Simulation summary

compound & symmetry & case & theory & result & experiment \\
\hline
ordered WS0.5Se1.5 & No. 156 & point defect Sb_W (next to 3 S and 3 Se), 1/8 substitution & r²SCAN+D3(BJ) & calculated maximum bandgap in the neighbourhood of the Fermi energy 0.344 eV; calculated ε(lowest unoccupied) − ε(highest occupied) 0.000 eV & - \\
PbTe & No. 225 & point defect Sb_Te, 1/16 substitution & r²SCAN+rVV10 & calculated maximum bandgap in the neighbourhood of the Fermi energy 0.785 eV; calculated ε(lowest unoccupied) − ε(highest occupied) 0.000 eV & undoped PbTe (Fm-3m): band gap 0.32 eV (direct) \\
LiPSe2 & No. 9 & neutral point defect V_Se (2-fold site), 32-atom supercell, +2.4% in-plane biaxial strain, (100)-oriented in the ordered crystal's frame & HSE06@PBE & calculated maximum bandgap in the neighbourhood of the Fermi energy 1.653 eV; calculated ε(lowest unoccupied) − ε(highest occupied) 1.653 eV & - \\
Ge3Si3N8 & C2 & In substituting for Si (site 2 of 2), 1 in 6 & HSE06+D3(BJ) & calculated maximum bandgap in the neighbourhood of the Fermi energy 2.554 eV; calculated ε(lowest unoccupied) − ε(highest occupied) 1.145 eV; total magnetic moment per cell 1 μ_B; largest atomic spin magnetic moment 0.500 μ_B & - \\